When the Be_Ga–S_N complex in gallium mononitride (in its lowest form at each charge) is calculated with HSE06 (remark: not checked against measurements), the change in formation energy at a hydrostatic volume change of -1.5% (charge 0) is 81 meV, the change in formation energy at a hydrostatic volume change of +1.5% (charge 0) is -82 meV, the change in formation energy at -2% biaxial strain in the (001) plane (charge 0) is 166 meV, the change in formation energy at +2% biaxial strain in the (001) plane (charge 0) is -178 meV, the change in formation energy at -1% strain under uniaxial stress along [100] in the most favourable orientation (charge 0) is 8 meV and the change in formation energy at +1% strain under uniaxial stress along [100] in the most favourable orientation (charge 0) is -40 meV.
When HCN adsorbed on Al/Ru-terminated RuAl(110) is calculated with rev-vdW-DF2, the shortest bond from adsorbate C to surface Ru is 2.13 Å, the shortest bond from adsorbate C to surface Al is 2.23 Å, the shortest bond from adsorbate N to surface Al is 1.89 Å, the shortest bond from adsorbate N to surface Ru is 2.13 Å, the C-H bond length within the adsorbate is 1.10 Å and the C-N bond length within the adsorbate is 1.34 Å.
We ran LAK ΔSCF on r2SCAN geometries on an O atom (of a hydroxyl; neighbours Zn at 2.04 Å (which has 4 O), Zn at 2.22 Å (5 O), In at 2.52 Å (6 O); H at 0.970 Å; 0.97 Å from the defect) at interstitial H (charge +1; as a hydroxyl; nearest metals Zn at 2.4 Å, Ga at 2.6 Å, Zn at 2.6 Å, Zn at 2.7 Å and In at 2.8 Å) in amorphous In-Ga-Zn-O (In:Ga:Zn = 5:1:6) (remark: a learned potential made the glass; without the cell's charged background, about 0.2 eV higher per unit of positive charge) and found that its core-level O 1s binding-energy shift (relative to its element's mean in the defect-free film) is 1.71 eV.
We ran r2SCAN ΔSCF on r2SCAN+rVV10 geometries on a surface Zr atom (bonded to 6 O, and to Cl of the adsorbate; 1.5 Å below the adsorbate-free surface's top heavy atom) beside reacted SOCl2 (split into OS (on O and Zr), HCl (with H from the slab, on Zr) and Cl (on Zr)) on hydroxylated monoclinic ZrO2 (-111) facet with 4.5 μ-OH groups per nm² (coverage 0.75 per nm²) (remark: its lab check passed, but had no case like this; other products may be lower; less sure for a transition metal in a compound) and found that its core-level Zr 3d5/2 binding-energy shift (relative to the substrate's own line) is 0.15 eV, its initial-state part of the Zr 3d5/2 shift (relative to the substrate's own line) is 0.09 eV and its final-state (screening) part of the Zr 3d5/2 shift (relative to the substrate's own line) is 0.06 eV.
When Fe_Hf in ordered Hf0.5Zr0.5O2 (Pc, monoclinic) (net spin 4 μB at charge +2 and 5 μB at charge +1, in a metastable form at charge +2) is calculated with r²SCAN (remark: the same atoms are lower as another defect; may be a broken-symmetry spin state; the spin is unsure; a lower electronic state was found; the host also self-traps holes; such energies were too low in their lab check), the vertical photoionization energy (hole release from charge +2) is 1.68 eV.
We ran BEEF-vdW on rescaled rev-vdW-DF2 geometries on diffusion of subsurface H toward the W(100) surface (1.2 H atoms/nm², from its most stable site 2.15 to 4.3 Å deep to that up to 2.15 Å deep) (remark: the same calculation in rev-vdW-DF2 missed its lab check) and found that its overall barrier (without zero-point energy) is 0.36 eV.
We ran r2SCAN+rVV10 on gadolinium-doped ZrO2, antipolar orthorhombic phase (Pbca), 12.5% of cation sites doped, 3.12% of oxygen sites vacant as compensation (clamped to the polar phase's (111) plane at +2% biaxial strain, in its own lowest orientation, one quasi-random Zr28Gd4O62 cell) (remark: not checked against measurements; the polar phase is strongly distorted; a more distorted form of the stress-free polar phase is lower) and found that its energy relative to the polar Pca21 film is -22.1 meV per formula unit.
When an ordered monolayer of the phosphonic acid C6H6F9O3P (R-PO(OH)2 → RPO3H* + ½ H2, R = 1H,1H,2H,2H-perfluorohexyl) on unmodified iridium (111) is calculated with optB88-vdW on rev-vdW-DF2 geometries (remark: not checked against measurements; a thicker slab probably binds a little more strongly; a small difference, which magnifies errors), the reaction energy per added molecule (on going from 2.24 to 2.62 per nm², negative if favourable) is -2.7 eV and the reaction energy per added molecule (on going from 2.62 to 3.14 per nm², negative if favourable) is -3.0 eV.
We ran HSE06 ΔSCF on r2SCAN+rVV10 geometries on an N atom (bonded to 2 C and Zr, and to Mg of the surface; N-C 1.46 Å, N-Zr 2.09 Å, N-surface Mg 2.45 Å) of intact adsorbed Zr(NMe2)4 on clean MgO(100) (coverage 0.71 per nm²) (remark: its lab check passed, but had no case like this) and found that its core-level N 1s binding energy (from the vacuum level of the adsorbate-free surface, calibrated to one measured line) is 402.73 eV.
We ran RPBE on rescaled r2SCAN geometries on a free-standing 1.13 nm thick (11-20) film of MoP (P-6m2) (7 atomic layers, with 5.6 H atoms/nm² adsorbed in an ordered layer on the top face, 300 K, current along [0001]) (remark: not checked against measurements; functionals differ widely on its moments) and found that its ballistic conductance per width (Fermi level shifted by -0.2 eV) is 6.71 G₀/nm, its ballistic conductance per width (Fermi level shifted by -0.1 eV) is 6.36 G₀/nm, its ballistic conductance per width (Fermi level shifted by +0.1 eV) is 7.23 G₀/nm and its ballistic conductance per width (Fermi level shifted by +0.2 eV) is 6.94 G₀/nm.
When one S atom on free-standing monolayer h-BN, four-atom hole around one B (that B and its three neighbours removed) is calculated with r2SCAN+rVV10 (remark: barely checked against measurements), the binding energy (at its deepest site, against the free atom, positive if bound) is 5.53 eV and the energy relative to an adatom on the pristine sheet (at its deepest site) is -4.79 eV.
We ran r²SCAN on Ni replacing Ru at the coincidence heterointerface of RuAl(110) and the Si-terminated (111) face of 3C-SiC (most stable site, one solute atom per 1.64 nm², matched at 13:20 surface cells, rotated by 16.1°, SiC strained by 0.8% and -1.3%) (remark: an idealized interface, with no sites tried inside the SiC) and found that its shortest Ni-Si distance from the solute is 2.33 Å, its shortest Ni-Al distance from the solute is 2.46 Å, its shortest Ni-Ru distance from the solute is 2.85 Å, its Bader charge of the Ni solute is -1.19 e and its Voronoi volume of the Ni solute is 13.5 Å³.
When gaseous BCl(PH3) (name: chloro(phosphine)boron) is calculated with PBE0-D3(BJ)//ωB97X-D3(BJ) (remark: not checked against measurements; a ground state's spin is unsure; the neutral has a lower form; this method's vertical and adiabatic electronic energies are in an impossible order, so at least one is poor), the adiabatic electron affinity (the anion is rearranged) is 3.36 eV.
We ran rev-vdW-DF2 on the band of the antisymmetric Mo-F stretch of F bonded to Hf and Mo (one mode per cell) at the reacting site after the step MoF6 → MoF5* + F* on adsorbate-free (-111) face of monoclinic-phase HfO2 (1.3 nm² cell) (remark: such values missed their lab check in r2SCAN+rVV10; other bonds also changed, which the equation doesn't show; the product may have lower forms; less sure, as it couples to atoms that were held) and found that its harmonic wavenumber is 392 cm-1.
We ran r2SCAN + harmonic transition-state theory on V_O near the a-SiO2/β-Ga2O3(-201) interface (5.1 Å into the amorphous SiO2 from interface 1, total charge 0, reaction: Si-Si + H2O → Si-OH + H-Si) (remark: one path at one site in one model; an end point may not be fully relaxed; only H's modes are counted, with one too many at the saddle; no tunnelling; not checked against measurements) and found that its kinetic isotope effect on the forward rate, hydrogen over deuterium (at 125 °C) is 2.3 and its kinetic isotope effect on the forward rate, hydrogen over deuterium (at 400 °C) is 1.5.
We ran PBEsol on HSE06 geometries on Y on Al's site next to Zr on Al's site in wurtzite AlN (P63mc) (charge -1, spin 1, about Cs symmetry, nucleus: Al with 4 N at 1.83 to 1.90 Å, 3.2 Å from the atom with the most spin, mean of 2 alike) (remark: sensitive to the k-mesh; the sign means little, as η is near 1) and found that its quadrupole coupling eQVzz/h of ²⁷Al is -2.94 MHz.
When a regular Ge-Ge bond plus H near the nitrided-GeO2-on-Ge(001) interface (1.1 Å into the Ge from interface 2) is calculated with HSE06 (remark: one site in one model; the passivant doesn't stay bonded at the defect; the defect moves or rebonds away from this site; its depth differs with its charge; not checked against measurements), the binding energy (positive if bound) relative to a free H atom (Fermi level at the CBM of Ge) is 2.21 eV.
When solid Ru(C11H17)(C7H5F6) (C11H17 has SMILES CCc1c(C)c(C)[c-](C)c1C, C7H5F6 has SMILES C=C(C=C([CH2-])C(F)(F)F)C(F)(F)F) (molecular crystal, space group P21, 2 formula units per primitive cell) is calculated with r2SCAN+rVV10//rev-vdW-DF2 (remark: the same calculation in rev-vdW-DF2 missed its lab check on differences between like compounds), the sublimation enthalpy at 298 K is 120.2 kJ/mol.
When the band of the C-C stretch of CH3 bonded to C (mixed with the O-C stretch of CH bonded to two C and O; the lower in wavenumber of 2 such; one mode per cell) at the reacting site after the step O-AlMe(OiPr)* + H2O → O-Al(OH)(OiPr)* + CH4 (earlier: AlMe2(OiPr) monomer binds at O-H and loses Me as CH4) on amorphous InGaZnO4 with 6.9 OH per nm² (1.2 nm² cell) is calculated with PBEsol (remark: not checked against measurements; one small patch, and a learned potential made the glass; the product may have lower forms; rough, from few k-points), the infrared intensity (per cell, summed over both in-plane directions) is 34 km/mol.
We ran LAK on r2SCAN geometries on an In atom (bonded to 6 O; 3.71 Å from the defect) at an O vacancy holding one H (charge -1; as H on metal; the missing O was bonded to 2 In, 1 Ga and 1 Zn; nearest metals Zn at 2.0 Å, In at 2.2 Å, In at 2.3 Å, Ga at 2.5 Å and Ga at 3.3 Å) in amorphous In-Ga-Zn oxide (In:Ga:Zn = 4:1:1) (remark: such values missed their lab check, which had only other elements; a learned potential made the glass; it may ionize in a larger cell; metals trap two of the electrons, and in HSE06 such forms are almost never as stable as charge +1) and found that its quadrupole coupling C_Q of ¹¹⁵In is 164 MHz.
When Hf0.5Zr0.5O2 (polar orthorhombic Pca2₁) doped with Tb on 18.8% of the cation sublattice and charge-balanced by vacancies on 4.69% of O sites (stress-free, one quasi-random Hf13Zr13Tb6O61 cell, single domain, axis 1 the long one and 3 along the polarization as counted from fluorite) is calculated with r²SCAN (remark: not checked against measurements; the polar phase is strongly distorted; a more distorted form of the stress-free polar phase is lower), the piezoelectric constant e33 is -0.37 C/m², the piezoelectric constant e31 is 0.06 C/m², the piezoelectric constant e32 is -0.46 C/m², the piezoelectric constant e15 is 0.06 C/m² and the piezoelectric constant e24 is 0.55 C/m².
We ran ωB97M-V/C-PCM//B3LYP-D4 on the oxidation of the Si-Si bond in the silicon cluster model Si(SiH3)3-SiH3 by H2SO5 in aqueous solution (3 further explicit waters, etchant at 1 mol/L, its parts already together, one-step oxidation) (remark: this method missed its lab check; the change with temperature is unreliable; another saddle is lower in this method) and found that its log10 of the Eyring rate per bond in s⁻¹ (80 °C, 1 mol/L of preassociated etchant) is -10.9 and its log10 of the Eyring rate per bond in s⁻¹ (130 °C, 1 mol/L of preassociated etchant) is -9.1.
We ran HSE06 on r2SCAN geometries on a Zn atom (bonded to 4 O; 3.11 Å from the defect) at an O vacancy holding one H (charge +1; as H on metal; the missing O was bonded to 3 In; nearest metals In at 2.0 Å, In at 2.0 Å, In at 2.2 Å, Zn at 3.3 Å and In at 3.6 Å) in amorphous In-Zn oxide (In:Zn = 5:1) (remark: such values missed their lab check; a learned potential made the glass) and found that its quadrupole coupling C_Q of ⁶⁷Zn is 13.4 MHz.
When Ge on Si's site in Si2N2O (Cmc21) (charge -2, atom: Ge with 1 O at 1.83 Å and 2 N at 2.03 to 2.04 Å, part of the defect) is calculated with r²SCAN (remark: metastable, as the same atoms form a lower defect), the Bader charge of Ge (ground state) is 1.21 e.
When the H_i–H_i complex in bixbyite yttrium sesquioxide (charge 0, C1 symmetry, local vibrational mode: the 5th highest of 6, a bend or wag of H across its bond to O) is calculated with r²SCAN (remark: the structure may be metastable in r2SCAN), the share of the mode's kinetic energy (on the defect's H nearest to O) is 0.94, the share of the mode's kinetic energy (on an O 0.98 Å from the defect's H) is 0.02 and the angle of the motion from a ⟨110⟩ direction (for the defect's H nearest to O) is 21 degrees.
When 2H-WSe2 (space group P63/mmc) with P replacing 2.08% of the Se atoms (6.7×10²⁰ cm⁻³) (bulk layered crystal, periodic array of neutral dopants, at the undoped r2SCAN+rVV10 lattice, no spin-orbit coupling) is calculated with TASK on r2SCAN+rVV10 geometries (remark: the same calculation in HSE06 missed its lab check), the optical effective mass (undoped host with as many holes in rigid bands) is 0.816 m_e and the unscreened plasma energy (undoped host with as many holes in rigid bands) is 1.07 eV.
When the band of the antisymmetric Rh-O stretch of O bonded to three Rh (2 modes per cell) at the reacting site after the step OMe* → O* + CH3* (earlier: OMe is adsorbed alone) on Rh(111) (clean) (1.0 nm² cell) is calculated with PBEsol (remark: not checked against measurements; the product may have lower forms), the infrared intensity (per cell, field normal to the surface) is 0.0 km/mol.
We ran RPBE-D3//r2SCAN+rVV10 on ZrCp(NMe2)3 adsorbed on bare rutile SnO2(110) (coverage 0.78 per nm², intact) (remark: not checked against measurements; partly dissociated, with a bond stretched by over 18%; depends on the slab's thickness) and found that its adsorption energy (negative if bound) is -2.07 eV.
When the gas-phase reaction MoH2Cp2 + SiF(OSiH3)3 → MoH2CpF + Si(OSiH3)3(cyclo[CHCHCHCHCH]) (second reactant: a molecular model of a fluoride; surface modeled: silica) is calculated with ωB97X-D3(BJ), the Mo-C distance (reacting bond in the first reactant) is 2.22 Å, the Mo-C Mayer bond order (reacting bond in the first reactant) is 2.41, the Hirshfeld charge on the Mo in the first reactant is 0.35 e, the Si-F distance (reacting bond in the second reactant) is 1.58 Å, the Si-F Mayer bond order (reacting bond in the second reactant) is 1.22 and the Hirshfeld charge on the Si at the reaction site in the second reactant is 0.63 e.
When the band of the O-H stretch of weakly hydrogen-bonded OH bonded to Si (the lower in wavenumber of 2 such; one mode per cell) at the reacting site before the step O-HfCl3* + O → O-HfOCl2* + Cl (earlier: HfCl4 binds at O-H and loses Cl as HCl) on α-cristobalite SiO2(101) with 4.9 single silanols per nm² (1.6 nm² cell) is calculated with r2SCAN+rVV10 (remark: such values missed their lab check in r2SCAN+rVV10; rough for a hydrogen-bonded group), the anharmonic wavenumber (Morse estimate) is 3509 cm-1.
When Ge on As's site at the As core of the Lomer edge dislocation in cubic gallium monoarsenide (F-43m, cubic) (Burgers vector 1/2⟨110⟩, line along ⟨110⟩, glide plane (001), core structure: 5/7 ring, one defect per 16.0 Å of line) is calculated with HSE06 on r2SCAN geometries (remark: not checked against measurements; the crystal between the cell's cores is strongly sheared), the most stable charge state (at the core, Fermi level 47% of the way up the gap) is -1 e and the most stable charge state (in the bulk, Fermi level 47% of the way up the gap) is -1 e.
We ran HSE06 on r2SCAN+rVV10 geometries on Ca+Hf co-substituted Al0.75Sc0.25N in the zinc blende structure (cation site fractions: Ca 8.33%, Hf 8.33%) (stress-free, one quasi-random Al28Sc12Hf4Ca4N48 cell) (remark: not checked against measurements) and found that its highest filled level relative to the wurtzite phase's (aligned at the anions) is -0.13 eV and its lowest empty level relative to the wurtzite phase's (aligned at the anions) is -0.38 eV.